DFT results

1. LiAuI4 in P21/c: PBEsol+D3 electron effective mass m* 0.64 m0
2. Rb2N2O3Se2S in Pm: AM05 (remark: doubtful) electron effective mass m* 1.29 m0
3. tetragonal sodium tetraselenophosphate in P-421c: DFT-PBE electron effective mass m* 0.55 m0
4. trigonal SnHf2TiO8 in P3m1: DFT-PBE electron effective mass m* 1.26 m0
5. orthorhombic Mg3ZnO4 in Cmmm: DFT-PBEsol electron effective mass m* 0.30 m0
6. orthorhombic K2AgBi in Cmcm: DFT-PBE electron effective mass m* 0.16 m0
7. orthorhombic Ga3AlSb4 in Amm2: DFT (LDA) (remark: doubtful: the gap is so narrow that the bands may be inverted) electron effective mass m* 0.02 m0
8. rhombohedral Cd2I3Cl in R-3m, freestanding sheet, 1-layer: PBE+D3(BJ) electron effective mass m* 0.47 m0